Calculated properties

r2SCAN gives Sn on Ga's site next to interstitial H in wurtzite GaN [P63mc] (charge 0) an average partial charge from Bader analysis of 2 gallium atoms 3.4 Å away from the defect center of 1.62 e, a Bader charge on a single Ga atom at 3.5 Å from the defect centre of 1.61 e, a Bader charge on a single N atom at 3.7 Å from the defect centre of -1.62 e and an average partial charge from Bader analysis of 3 gallium atoms 4.1 Å away from the defect center of 1.61 e.
PBE0-D3(BJ) predicts that gaseous Se(NMe2) has a Se-L bond length (L bound through N) of 1.782 angstrom, an IAO net atomic charge on the central selenium atom of -0.02 e and a central-atom Se charge from Bader charge analysis of 0.21 e.
PBEsol ΔSCF on r²SCAN+rVV10 geometries gives a surface As atom (bonded to 3 Ga, and to Zn of the adsorbate; 0.2 Å below the adsorbate-free surface's top heavy atom) beside reacted ZnEt2 (split into C2H5Zn (on As) and C2H5 (on Ga)) on bare GaAs(110) surface (surface coverage 0.74 nm⁻²) (remark: its lab check passed, but had no case like this; other products may be lower) an As 3d5/2 core-level shift with respect to the substrate line of 0.09 eV.
r²SCAN+rVV10 gives vacancy-compensated Gd-doped Pca2₁ Hf0.5Zr0.5O2, Gd on 6.25% of cation sites and vacancies on 1.56% of O sites ((111)-oriented film at +2% biaxial strain, single Hf15Zr15Gd2O63 special quasirandom structure, lowest unconstrained polarization-switching path found for 32 formula units) (remark: not checked against measurements) a ΔEsw (switching barrier) of 19.3 meV per formula unit.
optB88-vdW//rev-vdW-DF2 predicts that the elementary step MoNI* + H* → MoN* + HI* on β-Mo2N(001) with mixed Mo/N termination (remark: this method puts whole depositions too far uphill) has an energy change of the surface reaction, each species adsorbed on its own of 2.43 eV.
PBE0-D3(BJ) on r²SCAN+rVV10 geometries predicts that the reaction B-O + NH3 → B-NH2 + H-O of one molecule with one B-O bond in borosilicate glass (Si30B8O72 model, Si:B = 15:4) (at a single typical bond 1.36 Å long, where the attacked boron has 3 B–O bonds and the leaving oxygen has 1 O–B and 1 O–Si bonds 143° apart) (remark: the glass is a bond-switching model) has a calculated HOMO–LUMO gap at Γ of the initial molecule-free cell of 8.25 eV, a calculated zone-center band gap of the supercell with the intact molecule next to the reaction site of 7.88 eV, a calculated supercell bandgap at the Γ point in the transition state of 7.50 eV and a calculated cell bandgap at the Γ point after the reaction of 7.42 eV.
r2SCAN gives Mg on Si's site in TaSi2 [P6222] a q_Bader(Mg) of 1.56 e, a local magnetic moment on Mg of 0.0 μ_B, a relaxation volume ΔV_rel of 6.2 Å^3, a closest Mg-Si contact of 2.59 angstrom and a closest Mg-Ta contact of 2.70 angstrom.
PBEsol on HSE06 geometries gives a Ru_Hf center in m-HfO2 (charge +1, spin 3/2, about C1 symmetry, nucleus: Hf with 7 O at 2.03 to 2.22 Å, 3.18 Å from the atom with the most spin) a spin density integrated over the atom's Voronoi cell of 0.005 electrons.
r²SCAN ΔSCF gives a Ge_Si-Se_Si pair in Si (charge +2, atom: Si with 3 Si at 2.35 to 2.36 Å and 1 Se at 2.49 Å, 2.5 Å from the defect) (remark: such values missed their lab check; one k-point can split like atoms by about 0.3 eV; the frozen core may make Si's shifts 10 to 20% too large; less sure, as charge may have moved towards the hole) a Si 2p core-electron binding energy shift (ΔCEBE) relative to the pristine lattice of 1.41 eV and a final-state contribution to the Si 2p core-level shift relative to the perfect crystal of -0.07 eV.
rev-vdW-DF2 gives the reaction CH3OH* → CH2OH* + H* on Si-terminated C54-TiSi2(111) a C-H separation at the saddle point for the dissociating bond of 1.67 angstrom, a ν‡ (magnitude of the imaginary frequency, fixed slab) of 656 cm⁻¹, a net Bader charge on the adsorbate in the activated complex of -0.69 e and a ΔZPE‡ (forward) of -0.17 eV.
PBEsol on rescaled r²SCAN geometries gives the substitutional-interstitial Si-O pair (Si on the Cu site) in Cu [No. 225] (supercell of 108 sites, d_pair = 1.65 Å, no host neighbors in common, CN(O–Cu) = 3) (remark: not checked against measurements) an E_bind (> 0 attractive, < 0 repulsive) of 0.492 eV.
r²SCAN+rVV10 gives Si-doped t-ZrO2 (P42/nmc, 18.8% Si on cation sites) (σ = 0, single SQS configuration, Zr26Si6O64) (remark: this method missed its lab check; the monoclinic phase is strongly distorted; a more distorted form of the stress-free monoclinic phase is lower; the tetragonal cell is distorted, and is tetragonal only on average) a total energy difference with respect to the monoclinic polymorph of -73.4 meV per formula unit.
r²SCAN+rVV10//PBE0-D3(BJ) predicts that the gas-phase reaction CH3CH(CH3)NH2 → CH3CHCH2 + NH3 (remark: the same calculation in ωB97M-V missed its lab check on main-group barriers) has an activation enthalpy at 298 K (one step) of 275.1 kJ mol⁻¹.
optB88-vdW//rev-vdW-DF2 predicts that Ni/Si-terminated NiSi(111) with adsorbed HCl (remark: the same calculation in rev-vdW-DF2 missed its lab check on binding energies) has a harmonic-oscillator adsorption free energy at 10 Pa, 200 °C of 0.66 eV, a harmonic-oscillator adsorption free energy at 10 Pa, 300 °C of 0.86 eV and a harmonic-oscillator adsorption free energy at 10 Pa, 400 °C of 1.05 eV.
r²SCAN with half a core hole gives an O atom (neighbours Ga at 1.84 Å (which has 4 O), In at 2.10 Å (4 O), In at 2.15 Å (6 O); 2.65 Å from the defect) at an O vacancy (charge 0; the missing O was bonded to 1 In, 1 Ga and 2 Zn; nearest metals Zn at 2.1 Å, Ga at 2.2 Å, In at 2.3 Å, Zn at 2.4 Å and Zn at 3.0 Å) in InGaZnO4 (amorphous, low density, 4.75 g/cm³) (smeared by 1 eV, energy axis anchored to the peak position measured for ZnO) (remark: not checked against measurements; a learned potential made the glass) an O K-edge absorption cross section at the 1st of 3 peaks of 0.83 Mb, a σ_peak (O K-edge, 2nd of 3 peaks) of 1.27 Mb and a σ_abs at the 3rd of 3 O K-edge peaks of 0.66 Mb.
r²SCAN+rVV10 gives an inhibitor layer of pyridine (bound by pyridine + H* → C5H6N*) on amorphous WO3 with 4.1 OH/nm² (model of the native oxide on W) (1.46 nm² supercell, coverage of 0.7 molecules/nm²) (remark: one patch of a glass that a learned potential made; this layer may not form) a θ_vdW of 0.23, a widest opening diameter of 7.7 angstrom and a mean height of the topmost atoms of the molecules above the surface of 1.7 angstrom.
HSE06 on r²SCAN geometries gives an O atom (bonded to 2 In, 1 Ga and 1 Zn; 2.95 Å from the defect) at interstitial H (charge -1; as H on metal; nearest metals Ga at 1.6 Å, Zn at 2.4 Å, In at 2.7 Å, In at 3.3 Å and In at 3.3 Å) in amorphous mixed oxide of indium, gallium and zinc in the atomic proportions 2:1:1 (remark: such values missed their lab check; a learned potential made the glass; usually not the lowest form at this charge; the sign means little, as η is near 1) an oxygen-17 quadrupolar coupling C_Q of -3.16 MHz.
r²SCAN+rVV10 predicts that the etch step *RuO3 + *Cl → RuO3Cl(g) (the Ru is an adatom, and takes Cl from the terrace) on (0001) surface of ruthenium carrying 4.0 Cl per nm² on the terrace (simulation cell with a 1.01 nm² cross-section parallel to the surface) (remark: not checked against measurements; the product is barely a minimum) has a surface reaction energy before product desorption of 1.18 eV.
ωB97M-V//ωB97X-D3(BJ) predicts that gas-phase ligand exchange between SiCl(CH3)3 and SiH3N(CH3)2 to give SiCl(CH3)2(N(CH3)2) and SiH3CH3 (remark: not checked against measurements) has an activation enthalpy at 298 K relative to the separated reactants on the singlet surface of 167.6 kJ mol⁻¹.
r2SCAN gives aluminum-vacancy-assisted migration of aluminum-site boron in AlN (path: the lowest for long-range travel within one plane, charge -3) (remark: a rival form or path lies close; not checked against measurements) a lowest principal value of the migration dipole tensor, P_saddle − ⟨P_ground⟩ with the ground state averaged over its orientations (positive when it dilates the lattice) of -8.9 eV, a ΔP2 (ΔP1 ≤ ΔP2 ≤ ΔP3), principal values of the saddle-point elastic dipole minus the orientation-averaged ground-state dipole, positive = expansive of 3.2 eV and a largest principal value of the saddle-point elastic dipole tensor relative to the orientationally averaged ground-state dipole tensor (positive for lattice expansion) of 8.2 eV.
r²SCAN+rVV10 gives an O atom (bonded to H and C) of intact adsorbed acetic acid on bare Si0.5Ge0.5(100), with buckled dimers (p(2×2)) (coverage 0.82 per nm²) (remark: one random arrangement of the alloy) an interatomic distance between bonded O and H atoms of 1.03 angstrom, an interatomic distance between bonded O and C atoms of 1.29 angstrom and a height z (z = 0 at the top heavy atom of the adsorbate-free surface) of 2.5 angstrom.
LC-ωPBE-D3(BJ)/SMD//B3LYP-D4 gives the aqueous cleavage of the Si-Si bond of SiH-Si across the dimer of a nine-atom cage cut from Si(100) and capped with H (a cluster model of silicon) by HF (3 extra explicit H2O, [etchant] = 1 M, direct route, no adduct) (remark: this method missed its lab check) a Gibbs free energy of the reactant complex relative to the separated reactants at 25 °C of 25.6 kJ mol⁻¹, a relative free energy of the post-cleavage intermediate carrying a new group on its center (25 °C, sum of isolated reactants set to zero) of 105.9 kJ mol⁻¹ and a Gibbs free energy of the product complex relative to the separated reactants at 25 °C of -31.9 kJ mol⁻¹.
r²SCAN+rVV10 gives the band of the torsion of OH bonded to Si (the higher in wavenumber of 2 such; one mode per cell) at the reacting site after the step O-H* + HfCl4 → O-HfCl3* + HCl on amorphous SiO2 with a surface OH density of 4.1 nm⁻² (cell covering 1.5 square nanometres) (remark: not checked against measurements; one small patch, and a learned potential made the glass; the product may have lower forms; less sure, as it couples to atoms that were held) an infrared intensity I⊥ (per cell, field perpendicular to the surface plane) of 18 km/mol.
transition-state theory on ωB97M-V//r²SCAN+rVV10 gives the reaction Ru(CO)3(tmm·H)* + H2 → RuH(CO)3* + tmm·H2 on hydroxylated monoclinic ZrO2(-111), with 4.5 bridging OH per nm², carrying the product of O-H* + Ru(tmm)(CO)3 → O-Ru(CO)3(tmm·H)* (1.33 nm² surface unit cell, gas-phase pressure of 10 Pa) (remark: not checked against measurements; with estimated vibrations) a log10 of the net turnover frequency in s⁻¹ at 150 °C, neglecting competing reactions of -13.4, a log10 of the net turnover frequency in s⁻¹ at 250 °C, neglecting competing reactions of -10.4, a log10 of the net turnover frequency in s⁻¹ at 350 °C, neglecting competing reactions of -8.3 and a log10 of the net turnover frequency in s⁻¹ at 450 °C, neglecting competing reactions of -6.8.